DFT results

compound & space group & case & functional & calculated band gap [eV] & measured \\
\hline
Cu$_{2}$SrGeSe$_{4}$ & Ama2, orthorhombic & - & hybrid DFT (HSE06) & 1.7 & - \\
Pd$_{5}$SrSb$_{3}$ & Cmcm, orthorhombic & no spin & DFT (r2SCAN) & 0.0 & - \\
Pt$_{2}$YSi & Cmcm, orthorhombic & - & DFT-PBE & 0.0 & - \\
Na3BO3 & P21/m & - & hybrid DFT (HSE06) & 3.9 & - \\
SrNiF5 & P42/mmc & - & r²SCAN+U & 1.9 & - \\
cesium lead chloride (CsPbCl$_{3}$) & C2/c, monoclinic & - & hybrid DFT (HSE06) & 4.7 & - \\
TaON & Pnma & - & hybrid DFT (HSE06) & 1.0 & TaON (P21/c): band gap 2.5 eV \\
PtPdS$_{2}$ & Pmmm, orthorhombic & - & hybrid DFT (HSE06) & 1.0 & - \\
CrMnAgO$_{4}$ & Imma, orthorhombic & - & DFT (r2SCAN) & 0.6 & - \\
Ga$_{5}$P$_{3}$Se$_{3}$ & I2$_{1}$2$_{1}$2$_{1}$, orthorhombic & - & hybrid DFT (HSE06) & 2.0 & - \\
TaHfCdRbO$_{6}$ & P2$_{1}$/m, monoclinic & - & hybrid DFT (HSE06) & 4.3 & - \\
CoMnH & P4/mmm, tetragonal & - & DFT-PBE & 0.0 & - \\